Calculated properties

compound  symmetry  system  method  result
Sc₂SiTe  R3̄m, #166  -  HSE03+SOC  near-Fermi-level density of states (DOS, window half-width ≈ 0.2 eV) 0.134 states/eV per atom
NiTe  R3̄m, #166  uniaxially strained by +2% along [11̄00]  rVV10  near-Fermi-level density of states (DOS, window half-width ≈ 0.2 eV) 0.758 states/eV per atom; mean Fermi velocity ⟨vF⟩ 4.565 10⁵ m/s; strain energy per atom 1.857 meV/atom; σ (uniaxial, tension positive) 1.274 GPa
D022 NbAl3  I4/mmm  -  AM05  near-Fermi-level density of states (DOS, window half-width ≈ 0.2 eV) 0.164 states/eV per atom; mean Fermi velocity ⟨vF⟩ 2.926 10⁵ m/s
MgAg₄Sn  F4̄3m, #216  -  DFT (PBEsol)  near-Fermi-level density of states (DOS, window half-width ≈ 0.2 eV) 0.166 states/eV per atom
SnGe2C5  R3m  -  SCAN+rVV10  near-Fermi-level density of states (DOS, window half-width ≈ 0.2 eV) 0.070 states/eV per atom
HfTe₂  P6₃mc, #186  -  LAK  near-Fermi-level density of states (DOS, window half-width ≈ 0.2 eV) 0.181 states/eV per atom
Y2InN  P63/mmc  -  LAK  near-Fermi-level density of states (DOS, window half-width ≈ 0.2 eV) 0.518 states/eV per atom
B2 RhAl  Pm-3m  -  DFT (PBEsol)  near-Fermi-level density of states (DOS, window half-width ≈ 0.2 eV) 0.293 states/eV per atom; mean Fermi velocity ⟨vF⟩ 5.423 10⁵ m/s; isotropically averaged Drude plasma energy 4.933 eV; product of resistivity and electron mean free path, averaged over directions 16.91 10⁻¹⁶ Ω m²
YNi₂Ga₂C  P4/mmm, #123  -  r2SCAN meta-GGA  near-Fermi-level density of states (DOS, window half-width ≈ 0.2 eV) 0.400 states/eV per atom
Hf₃NbC₄  P4/mmm, #123  at the lattice parameters of Hf₃ZrC₄  SCAN  near-Fermi-level density of states (DOS, window half-width ≈ 0.2 eV) 0.209 states/eV per atom
LaIrRh  Imma  -  r2SCAN meta-GGA  near-Fermi-level density of states (DOS, window half-width ≈ 0.2 eV) 0.496 states/eV per atom
Y₂ZnIn₃  Cm, #8  -  AM05  near-Fermi-level density of states (DOS, window half-width ≈ 0.2 eV) 0.535 states/eV per atom
Hf₃ZrSn₂C₂  P3m1, #156  -  r2SCAN meta-GGA  near-Fermi-level density of states (DOS, window half-width ≈ 0.2 eV) 0.354 states/eV per atom
TiFe₂Cr  P4/mmm, #123  -  WC  near-Fermi-level density of states (DOS, window half-width ≈ 0.2 eV) 1.179 states/eV per atom; mean Fermi velocity ⟨vF⟩ 1.863 10⁵ m/s; spin polarization near the Fermi level 69.48 %; maximum site-projected spin moment 0.834 μ_B
MoGeAs  P4/nmm, #129  -  DFT (PBEsol)  near-Fermi-level density of states (DOS, window half-width ≈ 0.2 eV) 0.759 states/eV per atom; isotropically averaged Drude plasma energy 3.812 eV; basal-plane Drude plasma energy ħω_p 4.066 eV; bare c-axis plasma frequency ωp,c 3.245 eV; product of resistivity and electron mean free path, averaged over directions 12.04 10⁻¹⁶ Ω m²; in-plane ρ0 × λ (⊥ c) 10.71 10⁻¹⁶ Ω m²
Y₃PTe₂  P3̄m1, #164  -  DFT (PBEsol)  near-Fermi-level density of states (DOS, window half-width ≈ 0.2 eV) 0.452 states/eV per atom; shear modulus (VRH average) 40.62 GPa; Hill Young's modulus EH 103.0 GPa; second-order elastic constant C11 127.4 GPa; second-order elastic constant C12 35.92 GPa; second-order elastic constant C13 58.74 GPa